Computed values

| Crystal | Symmetry | System | Functional | Remark | Result |
|---|---|---|---|---|---|
| GaAl<sub>7</sub>N<sub>8</sub> | Cm, No. 8 | Zn interstitial (Zn<sub>i</sub>), chemically ordered alloy | HSE06 | - | r<sub>min</sub>(Zn–N), charge state q = +2 1.89 angstrom; r<sub>min</sub>(Zn–N), charge state q = 0 1.95 angstrom; r<sub>min</sub>(Zn–N), charge state q = -2 1.90 angstrom |
| wurtzite GaN | P63mc | Zn on Ga's site | r2SCAN | - | r<sub>min</sub>(Zn–N), charge state q = 0 1.99 angstrom; off-centre displacement of the Zn atom at charge 0 0.05 angstrom; r<sub>min</sub>(Zn–N), charge state q = -1 2.01 angstrom; off-centre displacement of the Zn atom at charge -1 0.01 angstrom |
| ScAl<sub>7</sub>N<sub>8</sub> | Cm, No. 8 | substitutional Zn impurity at the Sc site (Zn<sub>Sc</sub>), chemically ordered alloy | DD-RSH-CAM | - | r<sub>min</sub>(Zn–N), charge state q = 0 1.95 angstrom; off-centre displacement of the Zn atom at charge 0 0.13 angstrom; r<sub>min</sub>(Zn–N), charge state q = -1 2.01 angstrom; off-centre displacement of the Zn atom at charge -1 0.06 angstrom |
| hexagonal BN | - | Zn-for-B substitution | DD-RSH-CAM | this charge state isn't settled | r<sub>min</sub>(Zn–N), charge state q = +1 1.94 angstrom; off-centre displacement of the Zn atom at charge +1 1.24 angstrom; r<sub>min</sub>(Zn–N), charge state q = 0 1.86 angstrom; off-centre displacement of the Zn atom at charge 0 1.13 angstrom; r<sub>min</sub>(Zn–N), charge state q = -1 1.84 angstrom; off-centre displacement of the Zn atom at charge -1 1.03 angstrom |